Calculated properties

Task: estimate the r²SCAN+U result for Cs3W2Cl9 [R3m, #160].
Answer: largest atom-resolved magnetic moment 1.81 Bohr magnetons, magnetization 0.00 T and lowest energy among non-FM spin configurations, referenced to FM -85 meV per magnetic atom